DFT results

Formula; Symmetry; Method; Bulk modulus [GPa]
CdZn2Te3; C2221; PET-OMat-S (machine-learned potential); 40